{"compound": "P1 Pb1 S1 Y1", "system": "thin film exposing the (110) face, about 12 Å thick (on the ordered crystal's own axes)", "method": "PBE", "remark": "doubtful", "vacuum work function [eV]": 3.25}
{"compound": "Ge3 S2 Se2 Sn1", "space_group": "Pm, no. 6", "system": "two-dimensional (2D) nanosheet, 1 layer", "method": "LDA", "remark": "doubtful", "ionization energy [eV]": 5.12}
{"compound": "Al2 C2 Hf3 W1", "space_group": "P3m1, no. 156", "method": "r²SCAN", "ΔHf [eV atom⁻¹]": -0.63}
{"compound": "Fe1 P1 Te3", "system": "neutral phosphorus vacancy (V_P) in a sheet, 30-atom cell", "method": "PBEsol", "remark": "doubtful: the moment doesn't fit the electron count, so bands are partly filled on this k-mesh", "total magnetic moment per cell [μ_B]": 3.739, "maximum local spin moment [μ_B]": 0.749}
{"compound": "TaMoS2Se2", "space_group": "P3m1", "system": "neutral Mo vacancy, 24-atom cell, from the pure elements", "method": "PBE+D3(BJ)", "E_form [eV]": 5.74}
{"compound": "Ag1 Au3 Cs4 O4", "space_group": "Fmm2, no. 42", "system": "lead at the gold position (Pb_Au) (site 1 of 2), 1 in 9", "method": "PBEsol", "total magnetic moment per cell [μ_B]": 1, "maximum local spin moment [μ_B]": 0.047}
{"compound": "Ba1 C1 Cl1 Hf1", "space_group": "R3m, no. 160", "system": "(11-20) face, 7.1 Å film", "method": "PBEsol", "ionization energy [eV]": 1.83}
{"compound": "Mo4 S3 Se5", "space_group": "P3m1, no. 156", "system": "niobium at the molybdenum position (Nb_Mo) (site 2 of 4), 1 in 12", "method": "rev-vdW-DF2", "remark": "doubtful", "total magnetic moment per cell [μ_B]": 0.163, "maximum local spin moment [μ_B]": 0.036}